* Zr2Pt3NiSi4 (space group P-4m2), neutral Pt vacancy (5-fold site), 40-atom cell, from the pure elements: r²SCAN defect formation energy 3.6 eV
* WPt<sub>9</sub>Cu<sub>2</sub> (space group #123), neutral Cu<sub>Pt</sub> (site 3 of 4), 48-atom supercell, referenced to the pure elements: r2SCAN+SOC (remark: doubtful: it includes the strain energy of another functional's geometry) defect formation energy 0.0 eV
* CdZnTe2 (space group Pmc21), (110) surface, 3.8 Å film: r²SCAN EA 3.2 eV
* CrGa<sub>4</sub> (space group #166): r2SCAN+rVV10 mean density of states in a window of roughly ±0.4 eV centred on E<sub>F</sub> 0.209 states/eV per atom